When iron monocarbide (F-43m, #216) is calculated with r²SCAN+rVV10, the formation energy is 0.6 eV per atom. We ran HSEsol on Nb₂O₃(CO₃)₂ (C2/m, #12) and found that its magnetic moment is 0.0 μB per atom. We ran r²SCAN+U on Cr₂GeSb₄O₁₃ (P-1, #2) and found that its magnetic moment is 0.0 μB per atom. When AgAl₃As₂S₂ (Pmc2₁, #26) is calculated with r²SCAN, the shear modulus is 29 GPa and the Young's modulus is 76 GPa. When Ca₇MnTaW₇O₃₂ (P1, #1) is calculated with r²SCAN+U+rVV10, the density is 6.40 g/cm³ and the energy above competing phases is 46 meV/atom. When TiPt₂Zn (001) (Pmmn, #59) is calculated with RPBE, the adsorption energy of H by RPBE is -0.06 eV. When D8m pentamolybdenum trisilicide (301) is calculated with r²SCAN, the work function is 4.4 eV. We ran r²SCAN on Zr₃₁SbO₆₄ (I-4m2, #119) and found that its density is 6.06 g/cm³, its energy above competing phases is 38 meV/atom and its cohesive energy is 7.39 eV/atom. When Sr₂HfGeO₆ (I4/m, #87) is calculated with r²SCAN, the density is 7.05 g/cm³, the energy above competing phases is 7 meV/atom and the cohesive energy is 6.17 eV/atom. We ran r²SCAN on Er3Ru2Ge3 (Cmcm) and found that its volume is 19 Å³ per atom. When Gd8Si4O19 (P1) is calculated with HSE06, the calculated band gap with spin-orbit coupling is 4.04 eV. When Cu₇Se₄ (I4₁/amd, #141) is calculated with r²SCAN, the shear modulus is 22 GPa and the Young's modulus is 60 GPa. We ran r²SCAN on lithium antimonate (C2/m, #12) and found that its energy above competing phases is 16 meV/atom. When CsKPtTe₂S (P2₁/m, #11) is calculated with r²SCAN+rVV10, the formation energy is -0.9 eV per atom. We ran r²SCAN on Mg₄Ag₁₁Be (I4/mmm, #139) and found that its formation energy is -0.1 eV per atom. We ran r²SCAN on Zr₈O₇NS₈ (P-4m2, #115) and found that its density is 5.54 g/cm³, its energy above competing phases is 85 meV/atom, its cohesive energy is 6.49 eV/atom and its states at Fermi level is 0.22 per eV per atom. When CsCdAlTe₃ (110) (C222₁, #20) is calculated with r²SCAN+rVV10, the surface energy is 0.2 J/m². When Sr₃CaO₄ (Pm-3m, #221) is calculated with r²SCAN, the formation energy is -3.0 eV per atom. We ran r²SCAN on calcium pyrotantalate (Fd-3m, #227) and found that its density is 6.48 g/cm³, its energy above competing phases is 14 meV/atom and its cohesive energy is 6.92 eV/atom. When Li₂PO₂N (Cmc2₁, #36) is calculated with r²SCAN, the volume is 10 Å³ per atom. When LuZrBe₂Si₂ (P-3m1, #164) is calculated with r²SCAN, the bulk modulus is 122 GPa. When Sr₅Bi₂Te₂ (R3, #146) is calculated with PBEsol with ACBN0's U's, the mean U of the most electronegative anion's p shell by ACBN0 is 3.6 eV. When Cs₂Ni₅Al₂O₆(AsO₄)₂ (P-1, #2) is calculated with r²SCAN+U+rVV10, the volume is 13 Å³ per atom. We ran r²SCAN on MgCoCrO₄ (Imma, #74) and found that its largest atomic moment is 2.38 μB, its magnetisation is 0.00 T and its lead of parallel spins over the best other order is -21 meV per magnetic atom.